Calculated properties

r2SCAN ΔSCF on r2SCAN+rVV10 geometries run on fluorinated (-111) face of monoclinic-phase HfO2 carrying 18.3 fluorine atoms per square nanometer, surface Hf atom (bonded to 5 F and 2 O, and to O of the adsorbate; 1.0 Å below the adsorbate-free surface's top heavy atom) beside intact adsorbed SiMe3(OMe), coverage 0.76 per nm² (remark: its lab check passed, but had no case like this; the surface is metastable, as it has a lower form; its calibration, in a metal, may not carry over; a bond of the surface opens; less sure, as electrons probably drifted into a level that the hole pulls down; less sure for a transition metal in a compound) finished: Hf 4f7/2 core ionization energy (relative to the vacuum level of the surface with no adsorbate, calibrated using one experimental peak) = 25.83 eV